## orthorhombic LaMg10Pd2 (Fmmm)
r2SCAN results
volume-normalised absorption cross-section of a small spherical particle in water over 400–700 nm: 20 μm²/μm³
volume-normalised absorption cross-section of a small spherical particle in water over 700–1350 nm: 3.8 μm²/μm³